(Si2Ga)≡N• dangling bond near the Si3N4/polar Al0.25Ga0.75N interfaces, 1.4 Å into the amorphous Si3N4 from interface 1, the metal face, (0001), of Al0.25Ga0.75N against Si3N4; TASK (remark: one site in one model; shallow levels aren't counted); stable charge with the Fermi level at the VBM of Al0.25Ga0.75N 0.00 e; stable charge with the Fermi level at the CBM of Al0.25Ga0.75N -1 e